Formula, Symmetry, System, Theory, Remark, ³³S Fermi contact hyperfine coupling [MHz], Dipolar part T of the ³³S hyperfine tensor (A∥ = A_iso + 2T) [MHz]
germanium (Ge), -, "sulfur–vacancy pair (SGe–VGe), at the measured lattice, charge +1, spin 1/2, about Cs symmetry, nucleus: S with 3 Ge at 2.41 Å, part of the defect, 3.95 Å from the atom with the most spin", DD-PBE0 on HSE06 geometries, probably depends on the cell's size; sensitive to the k-mesh; the isotropic part lacks core polarization, -0.44, 0.18
monoclinic hafnium oxide, -, "lutetium-sulfur pair (LuHf–SO), charge 0, spin 1/2, on the O site with 3 Hf at a mean 2.08 Å, about C1 symmetry, nucleus: S with 2 O at 2.35 to 2.57 Å, 3 Hf at 2.44 to 2.76 Å and 1 Lu at 2.89 Å, part of the defect and with the most spin", DD-PBE0 on HSE06 geometries, this charge is never the stable one; the isotropic part lacks core polarization, 26.4, 59.7
diamond cubic Si, Fd-3m, "S on Si's site next to interstitial Ni, charge +1, spin 1/2, about C1 symmetry, nucleus: S with 1 Ni at 2.22 Å and 3 Si at 2.29 to 2.49 Å, part of the defect, 2.22 Å from the atom with the most spin", r2SCAN on HSE06 geometries, the isotropic part lacks core polarization, 177, 3.37